First-principles data

formula; symmetry; case; functional; remark; result
orthorhombic Co3 Ir3 Nb2; Fmmm, No. 69; -; GGA-PBEsol; -; "density of electronic states g(E) within roughly 0.4 eV on either side of the Fermi level 0.767 states/eV per atom; highest Γ-point phonon frequency of the simulation cell 249.2 1/cm; ΔE_mix vs. Pm-3m NbIr3 and Pm-3m NbCo3 17.01 meV/atom"
tetragonal Ag3 Sn1; I4/mmm, No. 139; cadmium substituting for silver (site 1 of 2), on 1 of 24 sublattice sites; TM; -; density of electronic states g(E) within roughly 0.4 eV on either side of the Fermi level 0.311 states/eV per atom
trigonal Cu2 P2 Th1(11-20) surface; P-3m1, No. 164; 7.9 Å thick layer; SevenNet-l3i5 (machine-learned potential); -; surface energy σ 0.86 J/m^2
monoclinic Pt3 S2 Se2 Te2; Cm, No. 8; -; OFR2; -; density of electronic states g(E) within roughly 0.2 eV on either side of the Fermi level 0.272 states/eV per atom
orthorhombic Mo1 Ta1 W2(010) surface; Imm2, No. 44; 6.7 Å thick layer; HSE; doubtful; density of electronic states g(E) within roughly 0.2 eV on either side of the Fermi level 0.673 states/eV per atom
tetragonal In1 Np2 Pt2; P4/mbm, No. 127; -; TM; not the ground state; "density of electronic states g(E) within roughly 0.4 eV on either side of the Fermi level 1.501 states/eV per atom; spin polarisation of the electronic states near the Fermi level 58.24 %; largest local spin magnetic moment μ_spin 3.513 μ_B"
monoclinic Cs2 K2 O4 Os1; C2/m, No. 12; -; r²SCAN+D3(BJ); -; electron band mass 2.07 m_e
CaPd2PAs; I4mm; (100) surface, 8.4 Å film; r²SCAN+D3(BJ); -; surface energy σ 1.26 J/m^2